Simulation summary

TlRe3Se4Cl2 (P-1, #2), at a temperature of 600 K by r2SCAN+rVV10 => frequency at 50% cumulative lattice thermal conductivity for 100 nm grains 25 1/cm, frequency at 90% cumulative lattice thermal conductivity for 100 nm grains 187 1/cm
CaScGaS4 (Imma), at 600 K by r²SCAN => frequency at 50% cumulative lattice thermal conductivity for 100 nm grains 71 1/cm, frequency at 90% cumulative lattice thermal conductivity for 100 nm grains 170 1/cm
Ba3GaS4Br (Pnma, #62), at a temperature of 300 K by r2SCAN+rVV10 => frequency at 50% cumulative lattice thermal conductivity for 100 nm grains 35 1/cm, frequency at 90% cumulative lattice thermal conductivity for 100 nm grains 109 1/cm
marcasite-type RuAs2, at a temperature of 300 K by r²SCAN => frequency at 50% cumulative lattice thermal conductivity for 100 nm grains 148 1/cm, frequency at 90% cumulative lattice thermal conductivity for 100 nm grains 219 1/cm
SrB2C2 (I4/mcm, #140), at a temperature of 600 K by r²SCAN => frequency at 50% cumulative lattice thermal conductivity for 100 nm grains 340 1/cm, frequency at 90% cumulative lattice thermal conductivity for 100 nm grains 729 1/cm
CaMnTi2O6 (P42mc), at 300 K by r2SCAN+U => frequency at 50% cumulative lattice thermal conductivity for 100 nm grains 82 1/cm, frequency at 90% cumulative lattice thermal conductivity for 100 nm grains 305 1/cm
Zn(OH)2 (P212121, #19), at a temperature of 300 K by r²SCAN => frequency at 50% cumulative lattice thermal conductivity for 100 nm grains 54 1/cm, frequency at 90% cumulative lattice thermal conductivity for 100 nm grains 106 1/cm
MgRu2O6 (P-31m), at 300 K by r²SCAN => frequency at 50% cumulative lattice thermal conductivity for 100 nm grains 95 1/cm, frequency at 90% cumulative lattice thermal conductivity for 100 nm grains 270 1/cm
Zn2GaV3O8 (R-3, #148), at a temperature of 600 K by r2SCAN+U => frequency at 50% cumulative lattice thermal conductivity for 100 nm grains 91 1/cm, frequency at 90% cumulative lattice thermal conductivity for 100 nm grains 234 1/cm
KLa2TaO6 (C2/m), at 300 K by r²SCAN => frequency at 50% cumulative lattice thermal conductivity for 100 nm grains 59 1/cm, frequency at 90% cumulative lattice thermal conductivity for 100 nm grains 209 1/cm
Ba3Ga2N4 (Pnna, #52), at a temperature of 300 K by r²SCAN => frequency at 50% cumulative lattice thermal conductivity for 100 nm grains 75 1/cm, frequency at 90% cumulative lattice thermal conductivity for 100 nm grains 260 1/cm
Ba4PdTi2O10 (Cmce), at 600 K by r²SCAN => frequency at 50% cumulative lattice thermal conductivity for 100 nm grains 72 1/cm, frequency at 90% cumulative lattice thermal conductivity for 100 nm grains 463 1/cm
Ca3PbH2 (Cmcm, #63), at a temperature of 300 K by r²SCAN => frequency at 50% cumulative lattice thermal conductivity for 100 nm grains 51 1/cm, frequency at 90% cumulative lattice thermal conductivity for 100 nm grains 208 1/cm
HfRuTe (F-43m, #216), at a temperature of 600 K by r²SCAN => frequency at 50% cumulative lattice thermal conductivity for 100 nm grains 91 1/cm, frequency at 90% cumulative lattice thermal conductivity for 100 nm grains 155 1/cm
CuAlSnSe4 (I-4, #82), at a temperature of 600 K by r2SCAN+rVV10 => frequency at 50% cumulative lattice thermal conductivity for 100 nm grains 39 1/cm, frequency at 90% cumulative lattice thermal conductivity for 100 nm grains 67 1/cm
MgZnPtO4 (Imma, #74), at a temperature of 300 K by r²SCAN => frequency at 50% cumulative lattice thermal conductivity for 100 nm grains 95 1/cm, frequency at 90% cumulative lattice thermal conductivity for 100 nm grains 246 1/cm